Simulation summary

Task: estimate the transition-state theory on rev-vdW-DF2//r²SCAN+rVV10 (no better than guessing on published processes) result for the initial uptake of bis(cyclopentadienyl)dihydridomolybdenum with no inhibitor on pair of bare Co(0001) and, as its reference, amorphous SiO2 with 4.1 OH/nm² (precursor partial pressure 10 Pa) (remark: this method missed its lab check on sticking probabilities; first steps on ideal surfaces, not a film's selectivity; one patch of a glass that a learned potential made; the limits are for a further step that takes 1 s or no time; the slab has a lower form; this approach missed its lab check on selectivity; uptake on Co(0001) may be too high; uptake on SiO2 may be too high).
Answer: lower estimate of log10 of the relative uptake rate, Co(0001) vs. SiO2, at T = 150 °C 4.5, lower estimate of log10 of the relative uptake rate, Co(0001) vs. SiO2, at T = 250 °C 4.5, upper bound of log_10(r_Co(0001)/r_SiO2), r = uptake rate, at 150 °C 7.5 and upper bound of log_10(r_Co(0001)/r_SiO2), r = uptake rate, at 250 °C 6.9